Calculated properties

crystal  symmetry  theory  result
Na1 O4 Si1 Yb1  Pnma, no. 62  r2SCAN  O 2p orbital occupancy per atom 5.1; oxygen 2p band centre (filled states only, valence band top at zero) -2.51 eV
Hf6 Mn1 Sb2  P$\bar{6}$2m, no. 189  r2SCAN  d(log moment)/d(log volume) 1.97; B 116 GPa
Hf1 Mn3  P3m1, no. 156  r2SCAN  density of electronic states at ε$_{F}$ 0.57 per eV per atom
Cu1 P10  P$\bar{1}$, no. 2  r²SCAN+rVV10 shifted to the HSE06 gap  computed energy difference ΔE (absorption onset minus band gap) 0.34 eV; photon energy hν at the 10 per micron onset of direct absorption 2.52 eV; absorption coefficient at 589 nm from direct transitions 1.6 per μm; ideal PCE at 0.5 μm absorber thickness (direct transitions only) 20.3 %
Ag2 F8 Hf1 Sr1  Pmmm, no. 47  HSE06  computed band-gap energy 4.5 eV
As1 Br2 K5 S4  Amm2, no. 38  r²SCAN+rVV10  ⟨q$_{Bader}$⟩(K) 0.83 e; ⟨q$_{Bader}$⟩(As) 1.23 e; ⟨q$_{Bader}$⟩(S) -0.93 e; ⟨q$_{Bader}$⟩(Br) -0.84 e
Fe1 O4 Sb1  Cmmm, no. 65  r²SCAN+U  Fe 3d orbital occupancy per atom 5.6; iron 3d band centre (filled states only, valence band top at zero) -5.63 eV; Sb 5s orbital occupancy per atom 0.7; antimony 5s band centre (filled states only, valence band top at zero) -8.45 eV; Sb 5p orbital occupancy per atom 1.0; antimony 5p band centre (filled states only, valence band top at zero) -4.95 eV
Cd1 Cl6 Mg1 Pb1  P$\bar{3}$1c, no. 163  r²SCAN+rVV10 shifted to the HSE06 gap  photon energy hν at the 1 per micron onset of direct absorption 4.91 eV; computed energy difference ΔE (absorption onset minus band gap) 0.09 eV; photon energy hν at the 10 per micron onset of direct absorption 5.02 eV; absorption coefficient at 589 nm from direct transitions 0.00 per μm; ideal PCE at 0.5 μm absorber thickness (direct transitions only) 0.0 %
AgIn6Ga2  C2/m  r2SCAN  shortest Ag–Ga distance 2.71 Å; shortest Ag–In distance 2.88 Å; shortest In–Ga distance 2.94 Å
Na4Sc3AlS8  R-3m  r2SCAN  magnitude of the Al quadrupole coupling constant 0.598 MHz; frequency of the uppermost Al NQR line 0.179 MHz
Ge1 Pt3  I4/mcm, no. 140  r2SCAN  calculated density 17.9 g/cc
La2 Mg3 Sn2  C2/m, no. 12  r2SCAN  Re ε$_{r}$ at 633 nm wavelength 1.8; imaginary part of the relative permittivity at 633 nm 22
C6H4FeN3O4S  P-1  r²SCAN+rVV10  elastic constant C$_{11}$ 17.7 GPa; elastic constant C$_{12}$ 6.5 GPa; elastic constant C$_{13}$ 8.8 GPa; elastic constant C$_{22}$ 36.8 GPa; elastic constant C$_{23}$ 8.0 GPa; elastic constant C$_{33}$ 18.4 GPa
La2In3Ga  Pmm2  r2SCAN  ρλ along the worst axis 29.3 ×10⁻¹⁶ Ω m²
As1 Na1 Nb2 O8  P2$_{1}$/c, no. 14  r²SCAN + SOC  valence-band spin splitting Δ$_{v}$ 0.00 meV; linear spin-splitting coefficient for holes 0.00 eV Å; conduction band spin-splitting energy 0.00 meV; conduction-band spin-splitting coefficient α 0.00 eV Å
KCaPS4  P21/m  r²SCAN+rVV10  magnitude of the Ca quadrupole coupling constant 1.67 MHz; frequency of the uppermost Ca NQR line 0.335 MHz; V$_{zz}$(P) 0.30 ×10²¹ V/m²; EFG asymmetry (P) 0.41